formula  symmetry  system  theory  result
SrAu2SnS4  #23  -  PBEsol+D3(BJ)  hole eff. mass (directional harmonic avg.) 0.626 m0
Ba2LaO3  -  thin film exposing the (001) face, roughly 12 angstroms thick, using the ordered phase's crystallographic axes, outermost barium atoms replaced by calcium  BLYP  computed bandgap 0.00 eV